Calculated properties

Ta₂Ru (P-3m1, #164); DFT-PBEsol; e-ph resistivity at 300 K (I ∥ ab) 13.48 μΩ cm; 300 K lattice-scattering resistivity along c 11.86 μΩ cm; EPC constant λ 0.302; mean free path of electrons at 300 K 12.66 nm